{"formula": "Ge3Si3N8", "sg": "Pm", "xc": "DFT (PBEsol)", "theoretical smallest direct gap [eV]": 3.323}